When a complex of an Al atom occupying a Ga lattice site and the N self-interstitial (Al_Ga–N_i) in wurtzite gallium mononitride in P6_3mc (charge +1, spin 1, about Cs symmetry, nucleus: Ga with 4 N at 1.92 to 1.95 Å, 5.44 Å from the atom with the most spin, mean of 2 alike) is calculated with r2SCAN on HSE06 geometries, the e²qQ/h for ⁶⁹Ga is -6.58 MHz and the integrated spin magnetization in the atom's Voronoi volume is 0.004 electrons.
When the Ga vacancy (V_Ga) in beta-gallia (charge +1, spin 1, on the Ga site with 4 O at a mean 1.84 Å, about C1 symmetry, nucleus: Ga with 6 O at 1.90 to 2.12 Å, 1.97 Å from the atom with the most spin) is calculated with DD-PBE0 on HSE06 geometries (remark: a lower, rearranged state exists; the state is in doubt), the e²qQ/h for ⁶⁹Ga is 18.5 MHz and the integrated spin magnetization in the atom's Voronoi volume is -0.007 electrons.
We ran PBEsol on HSE06 geometries on a complex of a Li atom occupying a Zn lattice site and H at an interstitial site (Li_Zn–H_i) in InGaZnO4 (indium gallium zinc oxide) in P2/m (Ga and Zn ordered in rows, charge +1, spin 1/2, about C1 symmetry, nucleus: Ga with 5 O at 1.85 to 2.10 Å, 1.98 Å from the atom with the most spin) and found that its e²qQ/h for ⁶⁹Ga is 15.9 MHz and its integrated spin magnetization in the atom's Voronoi volume is -0.005 electrons.